Simulation summary

According to B2GP-PLYP-D3(BJ)//ωB97X-D3(BJ), the process PtS2(g) + e⁻ → PtS(g) + S⁺(g) + 2e⁻ (remark: not checked against measurements) has a thermochemical threshold energy at 0 K of 13.56 eV.